Simulation summary

* zirconium germanate (No. 15), Ta substitutional on Zr (Ta_Zr), 1 in every 4 substituted: PBEsol (remark: doubtful: it relaxed to a cell whose proportions differ from the given one's by over 8%) M_tot per cell 0.988 Bohr magnetons, maximum local spin moment 0.611 Bohr magnetons
* uranyl metaborate (No. 15), atomically thin sheet, 2-layer slab: EV93 electron affinity (EA) 5.05 eV